formula, space group, system, method, remark, result, measured
Ge2TiSiN4O2, P1, -, LDA, doubtful: it includes the strain energy of another functional's geometry, ΔE_mix vs. P21 GeSiN2O and P21 GeTiN2O 16.77 meV/atom, -
Rb3As (rubidium arsenide), P6_3/mmc, "S(As) center, 1 of 6 replaced", SevenNet-0 (machine-learned potential), -, energy of substitution -1.51 eV, -
Sn2TiS6, C2/m, "nanosheet, 1 ML", PET-OMat-S+D3(BJ) (machine-learned potential), -, cleavage energy Ecl 0.35 J/m², -
(100) Ga3P2As surface, I-4m2, film thickness 5.8 Å, PBE, -, VBM depth below vacuum 5.19 eV, -
wurtzite AlSb, P63mc, "(11-20) surface, 8.7 Å film", PBEsol, -, electron affinity χ 3.87 eV, "AlSb (zincblende, F-43m): electron affinity 3.65 eV"
PdK2BrCl3, Amm2, -, PBEsol, -, average electronic part of the relative permittivity 2.937; direction-averaged n(0) 1.714, -
RbNaF2, P4/mmm, -, PET-MAD-S 1.6 (machine-learned potential), -, elastic modulus C44 12.15 GPa; isotropic Poisson ratio (VRH) 0.280; polycrystalline longitudinal elastic wave velocity vl 4.294 km/s; transverse sound velocity vt of the polycrystalline aggregate 2.374 km/s; Debye temperature from elastic wave velocities 297.2 K, -
(11-20) WC-type molybdenum mononitride surface, -, film thickness 4.3 Å, PBEsol, -, surface energy 2.37 J/m², -
PtSSe, P2_1/m, "P(Se) center, dopant: P, 12.5%", revPBE, "doubtful: the average over energy may be far from the value at the Fermi level itself, and can even change the other way", electronic density of states near the Fermi level (within about 0.4 eV) 0.189 states/eV per atom, -
(100) ordered ZnS0.6Se0.4 surface, C2, film thickness 8.6 Å, PBEsol, -, surface energy 0.89 J/m², -
Al2In3P3Sb2, Cm, -, PBEsol, -, E_form -0.20 eV per atom, -
BiSbSe2Te, R3m, "nanosheet, 1 ML", PBE+D3(BJ), -, cleavage energy Ecl 0.43 J/m², -
2H-molybdenum disulfide, -, -, rev-vdW-DF2, -, lattice parameter a 3.167 Å; length of lattice vector c 12.33 Å, "a = 3.16, c = 12.295 Å (hexagonal MoS2 type)"
cubic diamond (carbon), -, "Li(i)× center, 32-atom cell, chemical potentials of the pure elements", LDA, doubtful: it includes the strain energy of another functional's geometry, defect formation enthalpy ΔHf 7.85 eV, -
(0001) beta-silicon nitride surface, -, film thickness 7.3 Å, PBEsol, -, electron affinity χ 4.02 eV, Si3N4 (amorphous): electron affinity 2.1 eV
HfSiC2, R3m, "P(C) center (next to 3 Hf and 1 Si), +2.25% biaxial strain in the (0001) plane (indexed on the ordered cell), 7.14% P doping", revPBE, "doubtful: the moment doesn't fit the electron count, so bands are partly filled on this k-mesh", total magnetization of the cell 0.889 μ_B; largest local spin magnetic moment μ_spin 0.047 μ_B, -